## 3C-SiC in F-43m, interstitial N, 3C polytype, charge +2, spin 1/2, about C2v symmetry
DD-PBE0 on HSE06 geometries results
spin population summed over all C atoms: 0.35 electrons
spin population summed over all N atoms: 0.47 electrons
spin population summed over all Si atoms: 0.18 electrons